Calculated properties

| crystal | symmetry | system | method | remark | result |
|---|---|---|---|---|---|
| cubic Cu3SbS4 | P-43m | As incorporated on the S sublattice, 25% As doping | r²SCAN | - | N(E) within ~0.4 eV of E_F 0.416 states/eV per atom |
| tetragonal AuMnLa2N | P4/mmm | Co incorporated on the Mn sublattice, 16.7% Co doping | PBEsol | doubtful | N(E) within ~0.4 eV of E_F 0.753 states/eV per atom; spin polarization P close to the Fermi level -0.93 %; cell spin magnetic moment 0.546 μ_B; largest local spin magnetic moment μ_spin 2.107 μ_B |
| orthorhombic TiNb2HfO8 | Imm2 | - | HSE06 | - | N(E) within ~0.4 eV of E_F 0.383 states/eV per atom |
| tetragonal Zn2Au2La | I4/mmm | - | HSE06 | - | N(E) within ~0.4 eV of E_F 0.454 states/eV per atom |
| tetragonal Sn5La8P | I-4 | neutral La-site vacancy (9-fold site), 28 atoms/cell | r²SCAN | - | N(E) within ~0.4 eV of E_F 0.537 states/eV per atom |
| orthorhombic Co4Hf3Ge2Si2 | Immm | neutral Ge-site vacancy, 33 atoms/cell | r²SCAN | - | N(E) within ~0.4 eV of E_F 0.625 states/eV per atom |
| triclinic Ga3In4Te6Se | P-1 | - | optB86b-vdW | - | N(E) within ~0.4 eV of E_F 0.455 states/eV per atom |
| monoclinic Zr2HfS2Te3Se | Cm | - | HSE12s | - | N(E) within ~0.4 eV of E_F 0.133 states/eV per atom |
| tetragonal Ti5Ge2Sb | I4/mcm | neutral Ge-on-Ti antisite (11-fold site), 32 atoms/cell | LDA | - | N(E) within ~0.4 eV of E_F 0.966 states/eV per atom |
| orthorhombic Ru5La2Si4 | Fmmm | Au incorporated on the Ru sublattice (site 2 of 3), 20% Au doping | PBEsol | - | N(E) within ~0.4 eV of E_F 0.502 states/eV per atom |
| tetragonal V7Ge | I4/mmm | neutral vanadium-site vacancy (site 1 of 3), 32 atoms/cell | HSE06 | - | N(E) within ~0.4 eV of E_F 0.763 states/eV per atom |
| rhombohedral Pt3RhCa2 | R-3m | Ir incorporated on the Pt sublattice, 1 out of 12 | r²SCAN | - | N(E) within ~0.4 eV of E_F 0.446 states/eV per atom |
| orthorhombic Al3Co | Cmcm | neutral B interstitial defect, 24 atoms/cell | rSCAN | - | N(E) within ~0.4 eV of E_F 0.325 states/eV per atom |
| cubic Nb4SrLi3O12 | Im-3 | P incorporated on the O sublattice, 1 out of 24 | r2SCAN-L | - | N(E) within ~0.4 eV of E_F 0.108 states/eV per atom |
| tetragonal Al8CuCoRu6 | P4/mmm | - | r²SCAN | doubtful | N(E) within ~0.4 eV of E_F 0.532 states/eV per atom |
| hexagonal HfLa3Sb5 | P6_3/mcm | neutral Sb-on-Hf antisite, 36 atoms/cell | HSE06 | - | N(E) within ~0.4 eV of E_F 0.267 states/eV per atom |